| compound | symmetry | system | functional | remark | local magnetic moment on the Nb atom in charge state +1, within its PAW sphere [Bohr magnetons] | local magnetic moment on the Nb atom in charge state 0, within its PAW sphere [Bohr magnetons] | local magnetic moment on the Nb atom in charge state -1, within its PAW sphere [Bohr magnetons] | local magnetic moment on the Nb atom in charge state -2, within its PAW sphere [Bohr magnetons] |
|---|---|---|---|---|---|---|---|---|
| Ge$_{4}$Se$_{3}$S | P$\bar{1}$ | $\mathrm{Nb_{Ge}}$, an ordered alloy, on the 2i site with 1 S + 2 Se neighbours at a mean 2.53 Å | r²SCAN+rVV10 | the spin is unsure | 1.37 | 1.74 | 1.36 | 0.77 |